First-principles data

[PBE0-D3(BJ)/SMD//B3LYP-D4] aqueous-phase Si–Cl bond breaking induced by the OH⁻ ion in Si(SiH3)3–Cl (model cluster for halogen-etched silicon), direct mechanism with no adduct intermediate, 3 additional explicit waters, etchant concentration 1 mol/L (remark: this method missed its lab check; rough, as its top isn't a saddle): Gibbs energy of activation at 25 °C taken as the largest increase from the reactants or any preceding minimum = 46.5 kJ mol⁻¹, decadic logarithm of the Eyring–Polanyi rate per bond in s⁻¹ at 25 °C with etchant at 1 mol dm⁻³ = 4.6
[r2SCAN meta-GGA] amorphous In-Ga-Zn oxide (In:Ga:Zn = 3:1:2), O atom (bonded to 2 In and 1 Ga; 3.27 Å from the defect) at an O vacancy (charge +2; the missing O was bonded to 3 In and 1 Zn; nearest metals Zn at 1.9 Å, In at 1.9 Å, In at 2.6 Å, In at 2.9 Å and In at 3.0 Å) (remark: such values missed their lab check; a learned potential made the glass): nuclear quadrupole coupling constant C_Q of ¹⁷O = 3.68 MHz, quadrupolar asymmetry parameter η_Q = 0.13
[scalar-relativistic ωB97M-V] an isolated pair of neutral Ni and Cd atoms, lowest electronic state found, head-on collision, by centre-of-mass energy (remark: not checked against measurements): closest-approach distance at 1 eV = 2.028 Å, closest-approach distance at 3 eV = 1.863 Å, closest-approach distance at 10 eV = 1.612 Å, closest-approach distance at 30 eV = 1.363 Å, closest-approach distance at 100 eV = 1.090 Å, closest-approach distance at 300 eV = 0.843 Å
[ωB97M-V without VV10//ωB97X-D3(BJ)] gaseous Sn(OAc)2, name: bis(acetato)tin (remark: not checked against measurements): electronic contribution to the mean static polarizability = 14.7 Å^3
[r2SCAN meta-GGA] D022 tantalum trialuminide, relaxed using the r2SCAN functional: ⟨v_F⟩ = 4.57 ×10⁵ m/s
[r2SCAN+rVV10] substitutional Zn on the Al site at the 180° domain wall lying in the (21-30) plane of wurtzite AlN, kinked IDB*, kink spacing 2½ cells, migrating by kink motion, charge state -1, one defect per 82 Å² of wall (remark: not checked against measurements; uncorrected for its images' field, which can attract the wall): defect–domain-wall binding energy (positive = attractive) = 0.037 eV, absolute value of the defect energy difference between the two domains = 0.000 eV
[DFT-LDA] Al/Ta co-substituted rutile TiO2 (1 Al and 1 Ta per 8 f.u., each replacing one Ti), most stable arrangement identified, unstressed, Cm (No. 8), ideal rutile frame with a ≤ b, mechanically clamped monodomain at 0 K (remark: the same calculation in r2SCAN+rVV10 missed its lab check; seems to include a switch that may be irreversible; the cell is polar, so this may be a frozen ferroelectric's response; undoped rutile TiO2 comes out much too soft): relative permittivity ε_r in the b direction from the D–E chord between ±1 MV/cm = 147, induced dipole moment per unit volume along b at 1 MV/cm (dielectrically stiffer sense) = 9.57 μC cm⁻², stored energy density U under an electric field of 1 MV/cm in the less polarizable sense along b = 4.72 J/cm³, induced dipole moment per unit volume at 1 MV/cm along the dielectrically softer sense of b = 16.35 μC cm⁻², dielectric energy density at 1 MV/cm applied in the more easily polarised sense of the b axis = 4.84 J/cm³
[optB88-vdW//r2SCAN+rVV10] bare Ru(0001), reaction Hf(MeCp)2Me(OMe) → C14H19HfO* + H* (by C-H scission; Hf(MeCp)2Me(OMe) = methoxo(methyl)bis(methylcyclopentadienyl)hafnium) at a full inhibitor layer of acetic acid (bound by AcOH → C2H3O2* + ½ H2; 7.6 per nm²), less one molecule per cell,, 1.57 nm² cell (remark: not checked against measurements): ΔE_TS (vs. separated reactants) = 1.26 eV, surface reaction barrier starting from the adsorbed state = 2.08 eV, ΔE_TS, inhibited minus uninhibited surface, each at its best site = 2.84 eV
[CCSD(T)//ωB97X-D3(BJ)] vapor-phase ligand metathesis of SiH3N(CH3)2 with AlCl3 giving SiH2ClN(CH3)2 and AlHCl2 (remark: not checked against measurements): heat of reaction ΔH at 298 K = 33.9 kJ mol⁻¹
[RPBE//r2SCAN+rVV10] β-ZrF4(100) plus one ZrF4 formula unit, reaction Zr* + 4 F* + 2 Ga(NMe2)3(g) → ZrF2(NMe2)2(g) + 2 GaF(NMe2)2(g) at the added Zr atom (originally bonded to 6 F), 1.54 nm² supercell (remark: r2SCAN+rVV10 missed its lab check on which materials etch): overall energy of reaction per atom etched = 0.45 eV
[harmonic transition-state theory on optB88-vdW//rev-vdW-DF2] surface decomposition of SiF2CH3* to SiFCH3* + F* on the Si termination of TiSi2(111) in the C54 phase (remark: the same calculation in rev-vdW-DF2 missed its lab check on barriers): decadic logarithm of the forward rate coefficient in s⁻¹ at 200 °C = 8.7, decadic logarithm of the forward rate coefficient in s⁻¹ at 300 °C = 9.4, decadic logarithm of the forward rate coefficient in s⁻¹ at 400 °C = 9.8, common logarithm of the rate constant of the back reaction in s⁻¹ per site, at 300 °C and unit coverages = 11.9
[r2SCAN meta-GGA] amorphous-phase InGaZnO4, 24 In atoms, melt-quench model no. 7, without defects (remark: such values missed their lab check, which had only other elements; a learned potential made the glass): average absolute nuclear quadrupole coupling constant C_Q of ¹¹⁵In across all sites = 202 MHz, mean absolute ¹¹⁵In quadrupolar coupling constant C_Q over the 12 sites coordinated by 5 O atoms = 183 MHz, mean absolute ¹¹⁵In quadrupolar coupling constant C_Q over the 10 sites coordinated by 6 O atoms = 221 MHz
[r2SCAN+rVV10] P42/nmc tetragonal modification of HfO2, epitaxial constraint: polar phase (001), biaxial strain -1%, orientation chosen by lowest energy for this phase: mean Hf charge state from Bader partitioning, positive for electron loss = 2.74 e, mean O charge state from Bader partitioning, positive for electron loss = -1.37 e
[r2SCAN-D4/SMD//B3LYP-D4] cleavage by aqueous HCl of the Zr–N bond in a Zr(OH)3-NH2 cluster modeling the oxidized surface of zirconium nitride, route starting with metal binding of the new group, in 1 M pre-associated etchant with 3 extra explicit solvent waters (remark: this method missed its lab check; includes the metal's uptake of water; the metal may hold too few waters): free energy of the pre-reaction complex with respect to the isolated reactants at 25 °C = -131.4 kJ mol⁻¹, G(TS1) − G(separated reactants) for Zr–Cl formation at 25 °C = -94.7 kJ mol⁻¹, intermediate free energy referenced to the free reactants (bond not yet broken, entering group other than water bonded to the metal, 25 °C) = -128.9 kJ mol⁻¹, ΔG_TS2 relative to the free reactants (Zr-N breaking, T = 25 °C) = -77.7 kJ mol⁻¹, G(product complex) − G(separated reactants) at 25 °C = -126.7 kJ mol⁻¹
[transition-state theory on rev-vdW-DF2//r2SCAN+rVV10] bare copper(111), RuO4 adsorbed on a full inhibitor layer of pyrrole (bound by pyrrole → C4H4N* + ½ H2; 4.0 per nm²), surface cell area 1.48 nm² (remark: not checked against measurements; with estimated vibrations): E_a(molecular desorption, 250 °C) in the Arrhenius rate law = 2.29 eV, common logarithm of k_des in s⁻¹ for the molecularly adsorbed species leaving intact at 150 °C = -10.3, common logarithm of k_des in s⁻¹ for the molecularly adsorbed species leaving intact at 250 °C = -5.1, common logarithm of k_des in s⁻¹ for the molecularly adsorbed species leaving intact at 350 °C = -1.5
[PBEsol on HSE06 geometries] quartz (silica) [P3_221, #154], defect pair of a tin-for-silicon substitution and an oxygen vacancy defect, charge +1, spin 1/2, about C1 symmetry, nucleus: Sn with 3 O at 1.93 to 1.95 Å, part of the defect and with the most spin (remark: this charge is never the stable one; the isotropic part lacks core polarization): isotropic ¹¹⁹Sn hyperfine coupling constant A_iso = -12338 MHz, ¹¹⁹Sn dipolar hyperfine coupling T (A∥ = a_iso + 2T) = -319 MHz
[LAK] tetragonal Mo2TaB2 [P4/mbm, #127], relaxed using the r2SCAN functional: ballistic conductance per unit area across the (001) plane = 0.695 ×10¹⁵ S/m², ballistic conductance per unit area across the (100) plane = 0.723 ×10¹⁵ S/m², ballistic conductance per unit area across the (110) plane = 0.691 ×10¹⁵ S/m², ballistic conductance per unit area across the (101) plane = 0.713 ×10¹⁵ S/m², ballistic conductance per unit area across the (111) plane = 0.721 ×10¹⁵ S/m²
[r2SCAN meta-GGA] cubic boron nitride (BN) [F-43m, #216], under uniaxial tension along [110], all other stress components relaxed: volumetric strain at a tensile strain of 1% = 0.8 %, volumetric strain at a tensile strain of 2.5% = 2.0 %, volumetric strain at a tensile strain of 5% = 3.9 %, volumetric strain at a tensile strain of 7.5% = 5.8 %, volumetric strain at a tensile strain of 10% = 7.7 %, volumetric strain at a tensile strain of 12.5% = 9.6 %
[transition-state theory on rev-vdW-DF2//r2SCAN+rVV10] amorphous Si3N4 with 4.3 NH2 and 4.3 NH per nm², AsH3 adsorbed, 1.16 nm² cell, gas at 10 Pa (remark: not checked against measurements; one patch of a glass that a learned potential made; the slab has a lower form): log10 θ_mol,eq (fractional, non-reactive) at 250 °C = -8.5
[HISS] substitutional nitrogen impurity (N_O) in an amorphous oxide of In and Ga in the atomic ratio 1:5, site: O, original bonds: O–Ga 1.84 Å, O–Ga 1.90 Å, O–Ga 1.98 Å (remark: a learned potential made the glass; not checked against measurements, and a related check on crystals missed; a single hole may be bound too weakly; one site in one model; includes a lasting rearrangement of the glass): correlation energy U = -0.05 eV
[DD-PBE0] Cl occupying the oxygen site in amorphous 1:3:2 In-Ga-Zn oxide, first coordination shell of the O site before defect formation: Ga 1.85 Å, In 2.06 Å, In 2.12 Å, Zn 2.47 Å (remark: a learned potential made the glass; not checked against measurements; one site in one model; includes a lasting rearrangement of the glass): (+1/-1) charge transition level below the CBM = 0.58 eV
[transition-state theory with Eckart tunneling on PBE0-D3(BJ)//ωB97X-D3(BJ)] the gas-phase ligand exchange NbI5 + SiH2Cl2 → NbClI4 + SiH2ClI (remark: not checked against measurements): decadic logarithm of the reaction rate constant in cm³ per molecule per second at 100 °C in the high-pressure limit = -24.7, decadic logarithm of the reaction rate constant in cm³ per molecule per second at 200 °C in the high-pressure limit = -22.8, decadic logarithm of the reaction rate constant in cm³ per molecule per second at 300 °C in the high-pressure limit = -21.5, decadic logarithm of the reaction rate constant in cm³ per molecule per second at 400 °C in the high-pressure limit = -20.5
[rev-vdW-DF2] RhF on Rh(111) with 15.9 preadsorbed Si atoms per nm², supercell area of 1.01 nm² (remark: this method missed its lab check on clean surfaces): formation energy referenced to solid Rh and gas-phase HF and H2 = -0.52 eV, shift in adsorption energy vs. the clean surface (positive if weaker) = -1.55 eV
[r2SCAN meta-GGA] N-doped 4H-SiC (P6₃mc, 1.0×10²¹ cm⁻³, 2.08% of C sites substituted), periodic array of neutral dopants, site beside 4 Si (quasi-cubic), at the undoped r2SCAN lattice, site symmetry 3m (remark: not checked against measurements; another form is close in energy, and other methods may prefer it): change in Fermi level penetration into the conduction band caused by the spin–orbit interaction (undoped host, rigid-band model, matched electron concentration) = 0.000 eV
[HSE06 hybrid DFT] diamond cubic Si [Fd-3m], Te on Si's site next to a vacancy of Si, net spin 1 μB at charge +1 and 2 μB at charge 0 (remark: the spin is unsure; such energies were too low in their lab check): vertical photoluminescence energy for electron capture at charge +1 = 0.37 eV, vertical photoionization energy for electron emission from charge state 0 = 0.83 eV, vertical emission energy for recombination of a valence band hole with the defect in charge state 0 = 0.31 eV, vertical valence-band-to-defect transition energy, initial charge +1 = 0.77 eV
[PBEsol ΔSCF on r2SCAN+rVV10 geometries] bare NiSi(010), in the setting Pnma, whose b is the shortest axis, surface Ni atom (bonded to 4 Si, and to C of the adsorbate; 0.3 Å above the adsorbate-free surface's top heavy atom) beside reacted Ni(CO)4 (split into C3NiO3 (on Ni and Si) and CO (on Ni)), coverage 0.89 per nm² (remark: its lab check passed, but had no case like this; the thin slab distorts; the surface is metastable, as it has a lower form; other products may be lower): ΔE_B(Ni 2p3/2) relative to the substrate line = -0.06 eV
[r2SCAN+rVV10] cubic indium phosphide [F-43m, #216], iron-for-indium substitution: shortest Fe–P bond length, q = 0 = 2.34 Å, displacement of Fe from the lattice site in charge state 0 = 0.04 Å, shortest Fe–P bond length, q = -1 = 2.38 Å, displacement of Fe from the lattice site in charge state -1 = 0.05 Å
[LDA on r2SCAN+rVV10 geometries] a shorted capacitor of polar (Pca21) HfO2 (111) between N-ended WN(0001) electrodes, 6 cation planes thick, NiAs-type WN strained to fit the film, abrupt single-domain model, polarization counted from cubic fluorite (remark: the same calculation in r2SCAN+rVV10 missed its lab check; the electrode is strained by up to 5.0%; an electrode reconstructed; includes any change in the interface's bonding): change in electron Schottky barrier height on polarization reversal (P away from minus toward the electrode) = -0.82 eV
[TASK on r2SCAN geometries] InP (F-43m) with Be replacing 1.56% of the In atoms (3.1×10²⁰ cm⁻³), periodically repeated neutral impurity, at the pure host's r2SCAN+rVV10 lattice constants, SOC not included (remark: the same calculation in HSE06 missed its lab check): absorption-edge blueshift of the pristine host in the rigid-band approximation (RBA) at equivalent hole doping = 0.213 eV, rigid-band optical mass of the undoped host at the same hole density = 0.487 m_e, unscreened plasma frequency ħω_p (rigid-band model of the undoped host, same hole density) = 0.932 eV
[r2SCAN meta-GGA] Sigma 17 (223)[1-10] symmetric tilt CSL boundary in tungsten (BCC): largest interstitial void radius, measured to the nearest nucleus = 2.13 Å
[HSE06 on r2SCAN geometries] amorphous-phase Ga2O3, O atom (bonded to 3 Ga; 2.80 Å from the defect) at an O vacancy holding one H (charge +1; as H on metal; the missing O was bonded to 3 Ga; nearest metals Ga at 1.7 Å, Ga at 1.8 Å, Ga at 2.4 Å, Ga at 3.0 Å and Ga at 3.1 Å) (remark: such values missed their lab check; a learned potential made the glass; includes a lasting rearrangement of the glass): nuclear quadrupole coupling constant C_Q of ¹⁷O = 6.66 MHz
[ωB97M-V//r2SCAN+rVV10] hydrogen-terminated GaN(0001) surface, reaction GaCH3(g) → GaCH3* (adsorption of a growth species), θ(H) = 3/4, in-plane cell area 1.05 nm² (remark: not checked against measurements): adsorption energy E_ads (negative if bound) = -2.20 eV